Calculated properties

At the LAK + Boltzmann transport level, the fcc Ir(100) surface with an added Ir layer whose lattice sites are randomly filled to a coverage of 0.5 ML (mean over 2 configurations, 118 Å² surface unit cell) (remark: the same calculation in r2SCAN missed its lab check) shows a degree of diffuse electron scattering, 1 - p (0 when purely specular) of 0.856 and an excess resistivity × film thickness per surface, thick-film limit of 6.42 μΩ cm nm.